When tetragonal La2Sb (I4/mmm) is calculated with r²SCAN+rVV10, the incompressibility is 56 GPa.
When Li2SiB3 (R-3m) is calculated with r2SCAN meta-GGA, the incompressibility is 65 GPa.